Calculated properties

substrate-free Hf<sub>0.5</sub>Zr<sub>0.5</sub>O<sub>2</sub> film 6 cation layers thick, cut parallel to the (111) plane of the monoclinic P21/c crystal, Hf–Zr plane-alternated film, bare, 1 Sr_Hf and 1 V_O per cell of area 49 Å², dopants in the middle layers
functional: r2SCAN+rVV10
remark: not checked against measurements
mean effective coordination number (ECoN) of Sr: 6.1
mean Sr bond distance: 2.445 angstrom
average atoms-in-molecules (AIM) charge on strontium: 1.60 e
nearest oxygen vacancy–strontium distance: 1.65 angstrom
mean bond-vector change far from the dopant atoms: 0.05 angstrom